First-principles data

| crystal | case | theory | remark | result |
|---|---|---|---|---|
| short-circuited Pt(001)/PbTiO3(001)/Pt(001) capacitor with a tetragonal P4mm film | 17 cation planes thick, ending in TiO2, fcc Pt strained to fit the film, abrupt single-domain model, with Zr in place of all the outermost cations at its top interface, at the top electrode | RPBE on r2SCAN+rVV10 geometries | the same calculation in r2SCAN+rVV10 missed its lab check; a band edge is near the Fermi level in r2SCAN+rVV10, so carriers may spill into the film; includes any change in the interface's bonding | change in the electron barrier on polarization switching (pointing away from the electrode minus toward it) -1.17 eV |
| Mo/o-Hf0.5Zr0.5O2/Mo stack in short circuit ((001)-oriented Pca2_1 film, (110)-oriented metal) | 8 cation planes thick, ordered alloy, bcc Mo strained to fit the film, abrupt single-domain model, polarization counted from cubic fluorite, with Ta in place of all the outermost cations and 1/2 O added for each outermost cation at its top interface, at the bottom electrode | LDA on r2SCAN+rVV10 geometries | the same calculation in r2SCAN+rVV10 missed its lab check; includes any change in the interface's bonding | change in the electron barrier on polarization switching (pointing away from the electrode minus toward it) 0.16 eV |
| W/o-Hf0.5Zr0.5O2/W stack in short circuit ((001)-oriented Pca2_1 film, (110)-oriented metal) | 8 cation planes thick, ordered alloy, bcc W strained to fit the film, single domain, polarization counted from cubic fluorite, with Si in place of all the outermost cations at its top interface, at the bottom electrode | r2SCAN+rVV10 | this method missed its lab check; an interface reacted; includes any change in the interface's bonding | change in the electron barrier on polarization switching (pointing away from the electrode minus toward it) -0.50 eV; change in the electron barrier on polarization switching (pointing away from the electrode minus toward it, scaled to a thick film) -0.50 eV; effective screening length -0.040 Å |
| Ru/o-Hf0.5Zr0.5O2/Ru stack in short circuit ((111)-oriented Pca2_1 film, (0001)-oriented metal) | 6 cation planes thick, ordered alloy, hcp Ru strained to fit the film, abrupt single-domain model, polarization counted from cubic fluorite, with La in place of all the outermost cations and 1/2 O removed for each outermost cation at its top interface, at the top electrode | RPBE on r2SCAN+rVV10 geometries | the same calculation in r2SCAN+rVV10 missed its lab check; includes any change in the interface's bonding | change in the electron barrier on polarization switching (pointing away from the electrode minus toward it) 0.24 eV |
| short-circuited Ag(001)/BaTiO3(001)/Ag(001) capacitor with a tetragonal P4mm film | 17 cation planes thick, ending in TiO2, fcc Ag strained to fit the film, abrupt single-domain model | RPBE on r2SCAN+rVV10 geometries | the same calculation in r2SCAN+rVV10 missed its lab check; sensitive to the k-mesh; sensitive to spin; carriers spilled into the film in r2SCAN+rVV10, so barriers and fields reflect a pinned band edge, not the interface; includes any change in the interface's bonding | change in the electron barrier on polarization switching (pointing away from the electrode minus toward it) 0.06 eV |
| a shorted capacitor of wurtzite AlN (0001) between Ti-ended TiN(111) electrodes | 6 cation planes thick, rock-salt TiN strained to fit the film, abrupt single-domain model | PBEsol on r2SCAN+rVV10 geometries | the same calculation in r2SCAN+rVV10 missed its lab check; the film is so thin that its interfaces distort its middle; sensitive to spin; includes any change in the interface's bonding | change in the electron barrier on polarization switching (pointing away from the electrode minus toward it) -0.22 eV |
| (0001)-oriented wurtzite-type AlN between B-terminated TiB2(0001) electrodes at zero bias | 8 cation planes thick, AlB2-type TiB2 strained to fit the film, abrupt single-domain model | RPBE on r2SCAN+rVV10 geometries | the same calculation in r2SCAN+rVV10 missed its lab check; includes any change in the interface's bonding | change in the electron barrier on polarization switching (pointing away from the electrode minus toward it) -1.19 eV |
| wurtzite Al0.67Sc0.33N(0001) capacitor with Hf(0001) electrodes under short-circuit boundary conditions | 8 cation planes thick, ordered alloy with zigzag chains of the rarer cation, hcp Hf strained to fit the film, single domain | RPBE on r2SCAN+rVV10 geometries | the same calculation in r2SCAN+rVV10 missed its lab check; an interface reacted; a band edge is near the Fermi level in r2SCAN+rVV10, so carriers may spill into the film; includes any change in the interface's bonding | change in the electron barrier on polarization switching (pointing away from the electrode minus toward it) -0.70 eV |